DFT results

intact Si–O bond close to the SiO<sub>2</sub>/polar-face Al<sub>0.25</sub>Ga<sub>0.75</sub>N interface, 1.4 Å into the amorphous SiO2 from interface 2, the N face, (000-1), of Al0.25Ga0.75N against SiO2, total charge 0, reaction: Si-O + H2 → Si-H + H-O by HISS (remark: one path at one site in one model; the bonds that change differ from those named; not checked against measurements) → energy of the transition state relative to the neutral site alone and H2 in the gas 3.00 eV